Hf3Ge2 [P4/mbm], (100) surface, 14.2 Å film by PBEsol => electronic density of states near the Fermi level (within about 0.2 eV) 0.805 states/eV per atom
rock-salt PbSe [Fm-3m], (110) surface, 6.6 Å film by rVV10 (remark: doubtful: it includes the strain energy of another functional's geometry) => surface energy per unit area 0.71 J/m²